Compound & Space group & Method & Computed energy gap [eV] \\
\hline
Y2W & I4/mmm & TM & 0.00 \\
SrPdIrAl$_{5}$ & Imm2 & vdW-DF2 & 0.00 \\